Simulation summary

crystal	space group	system	functional	remark	result
Al3PtY3Si2	P-62m, No. 189	-	TM	-	density of states within about 0.4 eV of the Fermi level 0.377 states/eV per atom
V5S8	C2/m, No. 12	Te-for-S substitution (site 2 of 3), 1 out of 16	LC-ωPBE	-	calculated widest gap near the Fermi level 4.995 eV; calculated gap between filled and empty levels 4.995 eV; net spin moment of the cell 18 μB; largest spin moment on one atom 1.926 μB
YCu3Al2	Cmmm	neutral Y-on-Cu antisite (12-fold site), 36-atom cell, from the pure elements	PET-OMAD-S (machine-learned potential)	-	defect formation energy 2.2 eV
Y3Pt2Si3	Cmcm	(010) surface, 10.3 Å film	GGA-PBEsol	-	calculated band gap 0.0 eV
RhRuTi2	Fm-3m, No. 225	-	r²SCAN	-	lattice constant a 6.150 Å
InAu2AgSb2	P-4m2, No. 115	Li-for-Ag substitution, 1 out of 4	GAM	-	density of states within about 0.4 eV of the Fermi level 0.353 states/eV per atom
(100)-oriented HgP2 surface	Pna2_1, No. 33	d_slab = 19.6 Å	LDA	doubtful: it includes the strain energy of another functional's geometry	surface energy 0.5 J/m2
RuWGe2	Fm-3m, No. 225	neutral vacant Ru site, 32-atom simulation cell, with respect to the elemental phases	r²SCAN+SOC	-	defect formation energy 1.2 eV
SnAl2I4Br2	P1, No. 1	-	SOGGA11	doubtful	mean electron mass 2.56 m_e
(101)-oriented NiNb surface	P4/mmm, No. 123	d_slab = 13.2 Å	HSE12s	doubtful: it includes the strain energy of another functional's geometry	surface energy 2.4 J/m2
SnVZrSe6	Cm, No. 8	-	r²SCAN	doubtful: it includes the strain energy of another functional's geometry	energy of formation -0.9 eV/atom
AlSc4YN6	Pmmm, No. 47	Pb-for-Sc substitution (site 1 of 2), 1 out of 8	GGA-PBEsol	-	substitution energy 6.6 eV